Simulation summary

A 2D slab of ordered InTe0.5Se0.5 in P3m1, no. 156 (1 monolayer) was studied in r2SCAN+D3(BJ), where its computed band-gap energy equals 1.58 eV.

Within r2SCAN+SOC, HfTiCN(11-20) surface in R3m, no. 160 (d_slab = 7.8 Å) is found to have a computed band-gap energy of 0.00 eV.

The (110) surface of ThSi2-type BaGe2 in I41/amd (8.4 Å film) was studied in GGA-PBE, where its computed band-gap energy equals 0.00 eV. As measured, bulk BaGe2 (orthorhombic, Pnma) has a band gap of 1.0 eV.

Within GGA-PBE, tetragonal WO3(1 0 0) surface in P4/ncc, no. 130 (d_slab = 5.3 Å) is found to have a computed band-gap energy of 2.68 eV. Experimentally, bulk WO3 (P21/c) has a band gap of 2.8 eV (approximate).

strontiofluorite (SrF2) was studied in HSE06@PBE, where its computed band-gap energy equals 8.85 eV.

Within PBE+D3(BJ), the (010) surface of B3N2P in Cm (5.3 Å film) (remark: doubtful: so small a gap may close between the k-points) is found to have a computed band-gap energy of 0.02 eV.

LiNa2N3C3O3 in Cm, no. 8 was studied in PBE0@PBE, where its computed band-gap energy equals 6.68 eV.

Within GGA-PBE, the (11-20) surface of CdMnSeTe in R3m (8.7 Å film) (remark: not the ground state) is found to have a computed band-gap energy of 0.56 eV.